SnGeSiN₄(010) slab (P2₁/m, #11), d_slab = 6.3 Å / PBE+D3(BJ) (remark: doubtful: it includes the strain energy of another functional's geometry) / E_surf: 1.98 J/m2
Sc₄AlN₅ (R-3m, #166), neutral missing scandium atom (v(Sc)) (site 2 of 2), 40-atom cell, chemical potentials of the pure elements / DFT (PBE) / E_form: 9.29 eV
Zr3TiO8 (I-42m) / DFT-LDA / cell volume per atom: 10.7 Å³ per atom
Ti2CN (R-3m), neutral O interstitial, 28-atom cell, from the pure elements / DFT (PBE) / E_form: 1.70 eV
CuZn₂As₂O₈(001) slab (P-1, #2), d_slab = 12.6 Å / PBE+D3(BJ) / largest atomic spin magnetic moment: 0.699 Bohr magnetons
Fe₃Sn (P6₃/mmc, #194) / DFT (PBEsol) / a: 5.353 Å / c: 4.253 Å / crystallographic density Dx: 9.008 g cm⁻³ / mean nearest-neighbour distance: 2.498 Å / shortest nearest-neighbor distance: 2.438 Å [experiment: a = 5.458, c = 4.361 Å (Ni3Sn type (D0_19), X-ray diffraction)]
FeAs4 (C2/c) / LDA+U / hole effective mass (harmonic mean over directions): 0.409 m₀
Na₂SrV₄O₁₂ (P4/nbm, #125) / DFT-LDA / calculated band gap: 2.93 eV